Simulation summary

NiHf₆Ge₂ (space group No. 189) (+1% [0001] uniaxial strain) was studied in DFT-PBEsol, where its atomic volume equals 18.5 Å^3/atom.
InRb₂KCl₆ (space group No. 148) was studied in DFT-PBEsol, where its atomic volume equals 31.2 Å^3/atom.